Calculated properties

r2SCAN+D3(BJ)-ATM+SOC gives Ca2Rh(111) surface (Fm-3m, No. 225) (15.7 Å film) a D(E) averaged from about 0.2 eV below to about 0.2 eV above E_F of 0.815 states/eV per atom. BLYP predicts that LaAu2GaSi (P4/nmm, No. 129) has a D(E) averaged from about 0.2 eV below to about 0.2 eV above E_F of 0.369 states/eV per atom.